The Al_{Ga} defect in tetragonal Zr₄GaSb in No. 124 (1 in every 4 substituted) was studied in r2SCAN+SOC (remark: doubtful: it includes the strain energy of another functional's geometry), where its substitution energy E_sub equals 0.48 eV.
Within r2SCAN, the (010) surface of HfZrVN3 in Imm2 (6.7 Å film) is found to have a workfunction of 2.18 eV.